DFT results

According to N12, La₂Au₃Sn₆ (space group I4mm) has a density of states within about 0.4 eV of the Fermi energy of 0.464 states/eV per atom.
According to HSE12, MgCdY6Si4 (space group P4/mmm) (on the lattice of MgCdY6Al4) has a density of states within about 0.4 eV of the Fermi energy of 0.570 states/eV per atom.
At the DFT (PBEsol) level, NiAgB2F8 (space group P-3m1) (on the lattice of PdAgB2F8) shows a density of states within about 0.4 eV of the Fermi energy of 0.304 states/eV per atom, a spin polarisation near the Fermi level of -77.03 % and a largest atomic spin magnetic moment of 1.165 μ_B.
According to rSCAN, Cu₆ZnO₈ (space group Fm3̄m) has a density of states within about 0.4 eV of the Fermi energy of 0.459 states/eV per atom.
At the SOGGA level, Sn₄Zn₂S₃Se₃ (space group C2/m) (pressurized to 4.5 GPa) shows a density of states within about 0.4 eV of the Fermi energy of 0.186 states/eV per atom.
At the r2SCAN meta-GGA level, Mn₂Fe₄CoNi₅ (space group Pmm2) shows a density of states within about 0.4 eV of the Fermi energy of 0.700 states/eV per atom, a spin polarisation near the Fermi level of -43.76 % and a largest atomic spin magnetic moment of 3.427 μ_B.
At the HSE06 hybrid DFT level, Ti₄Ru₂NiAl₉ (space group P4mm) (under uniaxial strain of +3% in the [001] direction, other dimensions fixed) shows a density of states within about 0.4 eV of the Fermi energy of 0.498 states/eV per atom, a total energy per atom referenced to zero strain of 7.946 meV atom⁻¹ and a uniaxial normal stress (compression negative) of 5.622 GPa.
At the r²SCAN+SOC level, ZrTa2W8 (space group C2/m) shows a density of states within about 0.4 eV of the Fermi energy of 0.497 states/eV per atom.